- CuGa5O8 (#216), (100) slab: r2SCAN+U work function Φ 4.28 eV
- Nd(HCO2)(SO4)·H2O (#76): r2SCAN+rVV10 formation energy -1.81 eV per atom